a collision-limit estimate on ωB97M(2)//PBE0-D3(BJ) run on gas-phase reaction SiMe3(hfac) → SiMe3 + hfac, hfac: hexafluoroacetylacetonato (remark: not checked against measurements) finished: log10 of an upper bound on the high-pressure rate constant in s⁻¹ (200 °C) = -29.7, log10 of an upper bound on the high-pressure rate constant in s⁻¹ (300 °C) = -20.9, log10 of an upper bound on the high-pressure rate constant in s⁻¹ (400 °C) = -14.8
optB88-vdW on rev-vdW-DF2 geometries run on clean Cu(111) single-crystal surface, ordered monolayer of the phosphonic acid C4H11O3P (R-PO(OH)2 → RPO3H* + ½ H2, R = butyl), grafting density 3.64 molecules/nm², 1 per simulation cell (remark: this kind of calculation missed its lab check; such changes were mostly too negative; noisy by about 0.05 eV) finished: change in work function on coating = -0.97 eV
LDA run on perovskite CaTiO3, (001) film at +3% biaxial strain, space group Pmn21, pseudocubic axes a ≤ b (remark: not checked against measurements) finished: mean polar displacement of Ti along a = 0.108 Å, mean polar displacement of Ti along b = 0.108 Å, mean polar displacement of Ti along c = 0.000 Å
ωB97X-D3(BJ) run on gaseous MoPhF5⁺, doublet, rearranged, cation of: pentafluoro(phenyl)molybdenum finished: Hirshfeld charge on the Mo atom = 1.18 e, least positive Hirshfeld charge on one F atom = -0.13 e, most positive Hirshfeld charge on one F atom = -0.03 e, Hirshfeld spin population on the Mo atom = 0.78, lowest Hirshfeld spin population on one F atom = 0.00, highest Hirshfeld spin population on one F atom = 0.07
r2SCAN run on amorphous In-Ga-Zn-O (In:Ga:Zn = 1:4:1), Ga atom (neighbours O at 1.84, 1.85, 1.86 and 1.90 Å; nearest metal Ga at 3.13 Å; 3.4 Å from the defect) at interstitial H (charge 0; as a hydroxyl; nearest metals Ga at 2.1 Å, Ga at 2.4 Å, Zn at 2.4 Å, Ga at 2.6 Å and Ga at 3.3 Å) (remark: not checked against measurements; a learned potential made the glass; it may ionize in a larger cell; this method's Ga and In couplings were 30 to 70% too small in two measured radicals; the isotropic part lacks core polarization; this form is never the stable one in HSE06) finished: isotropic ⁶⁹Ga hyperfine coupling = 43.0 MHz, principal ⁶⁹Ga hyperfine value (smallest in size) = 42.2 MHz, principal ⁶⁹Ga hyperfine value (middle in size) = 42.8 MHz, principal ⁶⁹Ga hyperfine value (largest in size) = 44.1 MHz
transition-state theory on RPBE with r²SCAN+rVV10's prefactor run on a single Al adatom on TiN(111), with a full layer of O in the places of the next N (remark: the same calculation in r2SCAN+rVV10 missed its lab check on barriers; an idealized termination) finished: rate per path of hopping in the easiest direction (25 °C) = 3.5e+06 s⁻¹, rate per path of hopping in the easiest direction (100 °C) = 8.1e+07 s⁻¹, rate per path of hopping in the easiest direction (250 °C) = 2.9e+09 s⁻¹, rate per path of hopping in the easiest direction (400 °C) = 2.2e+10 s⁻¹
CCSD(T)//ωB97X-D3(BJ) run on SiF3 + SiH3F abstraction channel of the gas-phase SiF4 + SiH3 reaction finished: reaction enthalpy at 298 K = 61.8 kJ/mol
HSE06 (relaxed in HSE06) run on an O vacancy holding two H in amorphous In-Ga oxide (In:Ga = 1:5), 8 sampled sites that can trap electrons, Fermi level at the conduction band minimum (remark: a learned potential made the glass; not checked against measurements) finished: share of sites whose stable charge is +2 = 62 %, share of sites whose stable charge is 0 = 38 %